a learned potential (on structures that it relaxed and DFT didn't) gives wurtzite-derived WZn3N4 (ion: Cu, by: interstitial, directions: 1) a MLIP migration barrier of interstitial Cu along the lowest-energy path of 0.787 eV.
a learned potential (on structures that it relaxed and DFT didn't) predicts that Ca2SnO4 (calcium orthostannate) (Pbam, No. 55) (ion: Cu, by: interstitial, directions: 1) has a MLIP migration barrier of interstitial Cu along the lowest-energy path of 0.384 eV.
a learned potential (on structures that it relaxed and DFT didn't) gives V4SnO12 (C2, No. 5) (ion: Cu, by: interstitial, directions: 1) (remark: here with no correction for the supercell's size) a MLIP migration barrier of interstitial Cu along the lowest-energy path of 0.655 eV.
a learned potential (on structures that it relaxed and DFT didn't) predicts that α-magnesium orthosilicate (ion: Cu, by: interstitial, directions: 1) has a MLIP migration barrier of interstitial Cu along the lowest-energy path of 0.982 eV.
a learned potential (on structures that it relaxed and DFT didn't) gives Fe2Pb3Te2O12 (Cc, No. 9) (ion: Cu, by: interstitial, directions: 1) a MLIP migration barrier of interstitial Cu along the lowest-energy path of 0.833 eV.
a learned potential (on structures that it relaxed and DFT didn't) gives TiGeO4 (Cmmm, No. 65) (ion: Cu, by: interstitial, directions: 1) a MLIP migration barrier of interstitial Cu along the lowest-energy path of 0.193 eV.
a learned potential (on structures that it relaxed and DFT didn't) predicts that ilmenite-type nickel titanate (ion: Cu, by: interstitial, directions: 1) has a MLIP migration barrier of interstitial Cu along the lowest-energy path of 1.818 eV.
a learned potential (on structures that it relaxed and DFT didn't) predicts that beta-gallium oxide (ion: Cu, by: interstitial, directions: 1) has a MLIP migration barrier of interstitial Cu along the lowest-energy path of 0.151 eV.
a learned potential (on structures that it relaxed and DFT didn't) predicts that Pb2ZrTiO6 (P4mm) (ion: Cu, by: interstitial, directions: 1) has a MLIP migration barrier of interstitial Cu along the lowest-energy path of 0.82 eV.
a learned potential (on structures that it relaxed and DFT didn't) predicts that ordered Ga0.75Al0.25N (Pmn2_1, No. 31) (ion: Cu, by: interstitial, directions: 1) has a MLIP migration barrier of interstitial Cu along the lowest-energy path of 0.923 eV.
a learned potential (on structures that it relaxed and DFT didn't) gives FeTi2O5 (iron dititanate) (Cmcm, No. 63) (ion: Cu, by: interstitial, directions: 1) a MLIP migration barrier of interstitial Cu along the lowest-energy path of 0.973 eV.